one NH₃ molecule on an unsupported monolayer of h-BN perforated by an 16-atom pore with the four-ring pyrene geometry and 10 singly H-capped rim atoms, the two faces of the relaxed defect are inequivalent, one labelled upper by HSE06-D3(BJ) on r2SCAN+rVV10 geometries (remark: r2SCAN+rVV10 missed its lab check on the few such cases measured; partly strain, at r2SCAN+rVV10's lattice constant) -> barrier to pass through the sheet from its deepest physisorption well 0.023 eV